Computed values

Compound  Symmetry  Case  Method  Result
Li2TaO3  C2/m  (010) surface plane, 8.8 Å film  r2SCAN  electron affinity 2.57 eV
Zr4TiN5  I4/m  (110) surface, 5.0 Å film  HSE06  calculated band gap 0.00 eV